DFT results

Task: estimate the r²SCAN result for In2Al8P5Sb5 (Cm) (+4.5% uniaxial strain along [010]).
Answer: calculated electronic band gap 0.89 eV

Q: What does PET-MAD-S 1.6 (machine-learned potential) give for Na2NiO2 (Immm, no. 71)?
A: The lowest ω_opt(Γ) (< 0 if imaginary) is 144.4 cm^-1.

Q: What does PBE0@PBE give for Al4Te2SeS (P3m1, no. 156) (+1.6% biaxial strain in the (0001) plane)?
A: The calculated electronic band gap is 2.09 eV.

Q: What does LAK give for WMoSi4 (P2) (+1.5% biaxial strain in the (100) plane)?
A: The strain energy per atom is 9.524 meV/atom and the mean in-plane stress (negative in compression) is 7.461 GPa.

Q: What does GGA-PBEsol give for Rb4GaVF12 (P-3m1, no. 164) (+1.5% uniaxial strain along [0001]) (remark: doubtful)?
A: The mean high-frequency relative permittivity is 2.243.

Q: What does DFT-LDA give for CuCl2 (R-3m, no. 166)?
A: The magnetic moment is 0.00 μB/atom.

Task: estimate the r²SCAN result for LiTlF4 (R-3m, no. 166).
Answer: electron band mass 0.65 m_0

Q: What does GW (G0W0 from PBE) give for SiZrO4 (P-4m2, no. 115) (at 3 GPa)?
A: The calculated electronic band gap is 3.45 eV.
When SiZrO4 (phase not stated) at ambient pressure is measured, the band gap is 6.5 eV.

Task: estimate the PET-OMat-S (machine-learned potential) result for FeNi5 (P-3m1).
Answer: Hill shear modulus 88.71 GPa, Hill-averaged Young's modulus 228.1 GPa, single-crystal elastic constant C11 317.7 GPa, single-crystal elastic constant C12 125.3 GPa, single-crystal elastic constant C13 88.41 GPa and single-crystal elastic constant C33 355.1 GPa

Task: estimate the HSE06@PBE result for Ba2HfZrO6 (P4/mmm, no. 123) (+1.5% uniaxial strain along [001]).
Answer: calculated electronic band gap 5.13 eV

Task: estimate the GGA-PBEsol result for VMoO5 (Amm2, no. 38).
Answer: ΔHf -2.14 eV/atom

Q: What does PBE0@PBE give for WMoS2Te2 (P3m1) (+1.5% biaxial strain in the (0001) plane, other dimensions held)?
A: The calculated electronic band gap is 1.14 eV.

Q: What does PBE+D3 give for Au5HgSbO6 (P-31c) (remark: doubtful: it includes the strain energy of another functional's geometry)?
A: The ΔHf is -0.31 eV/atom.

Q: What does GGA-PBE give for ZnSnSeTe (R3m, no. 160)?
A: The hole effective mass (harmonic mean over directions) is 0.483 m_0.

Q: What does DFT-LDA give for MnCl2 (P42/nmc, no. 137) (remark: not the ground state)?
A: The maximum local spin moment is 4.373 μ_B.

Task: estimate the RPBE result for Ba2LiScO4 (P4/mmm) (+1% biaxial strain in the (001) plane, other dimensions held).
Answer: electron band mass 0.54 m_0